formula  space group  functional  formation energy [eV/atom]
Ba3Hf2TiO9  P-3m1  GGA-PBEsol  -3.36
ScZrSnC  P6_3mc  r²SCAN  -0.89
MoSnSSe3  P3m1  rVV10  -0.27
CsLaIn2I6  R3  DFT-LDA  -1.40